crystal	case	functional	remark	result
amorphous SiO2 with a surface OH concentration of 4.1 per nm²	reaction O-H* + O-Zr(NMe2)3* → (O)2Zr(NMe2)2* + HNMe2 (later ligand exchange; following O-H* + Zr(NMe2)4 → O-Zr(NMe2)3* + HNMe2; the grafted Zr is bonded to one O of the surface), surface cell area 1.45 nm²	rev-vdW-DF2//r2SCAN+rVV10	not checked against measurements; one patch of a glass that a learned potential made	reaction energy to the separated products at the best site found -0.20 eV
amorphous InGaZnO4 of low density (5.53 g/cm³)	O atom (of a hydroxyl; neighbours Zn at 2.09 Å (which has 4 O), Ga at 2.11 Å (5 O), In at 2.15 Å (5 O); H at 0.993 Å; 0.99 Å from the defect) at interstitial H (charge +1; as a hydroxyl; nearest metals Zn at 2.5 Å, In at 2.6 Å, Zn at 2.6 Å, Ga at 2.7 Å and Zn at 2.9 Å)	LAK on r2SCAN geometries	such values missed their lab check; a learned potential made the glass; the structure isn't a minimum in HSE06; includes a lasting rearrangement of the glass; the sign means little, as η is near 1	¹⁷O quadrupole coupling constant (C_Q) 4.55 MHz; EFG asymmetry parameter η 0.92
HCl adsorbed on hydroxylated monoclinic HfO2(-111), with 2.3 terminal OH, 2.3 bridging OH and 2.3 H2O per nm²	coverage 0.76 per nm², reacted: split into Cl (on Hf) and H (on O), 1 Cl-H bond opened	rev-vdW-DF2//r2SCAN+rVV10	not checked against measurements; other products may be lower	reactive adsorption energy E_ads vs. gas-phase adsorbate (more negative = stronger binding) -1.51 eV
*CH3C(C)C(CH2)(CH3)O + *O → *CH3C(C)C(CH)(CH3)O + *OH on Ru(0001)	-	harmonic transition-state theory on RPBE//rev-vdW-DF2	-	log10 of the forward rate constant in s⁻¹ at 200 °C, per site at unit coverages -3.2; log10 of the forward rate constant in s⁻¹ at 300 °C, per site at unit coverages -0.3; log10 of the forward rate constant in s⁻¹ at 400 °C, per site at unit coverages 1.7; log10 of the reverse reaction rate per site in s⁻¹ at unit coverages and 300 °C 4.0